Computed values

Crystal	Symmetry	Theory	Cell volume per atom [Å^3/atom]
ordered Mg0.5Cd0.5S	#14	r2SCAN+rVV10	21.7
MnCl2	#136	r2SCAN+U	23.1
NaSr4O4F	#87	HSEsol	16.2
TiCuIn	#216	DFT-PBE	18.5
HoPt2Si	Pnma	DFT-PBE	17.6
Tl2HgSnSe4	I-42m	HSE06+D3	26.6
CeThN3	#12	DFT-r2SCAN	15.5
Cr3FeB2	#22	DFT-r2SCAN	9.2
SrCaPt	#62	DFT-r2SCAN	28.4
CaLaIn4	#194	DFT-r2SCAN	28.3
Cr3S8	R-3	DFT-r2SCAN	17.5
KCuSc2Se4	#160	DFT-r2SCAN	23.4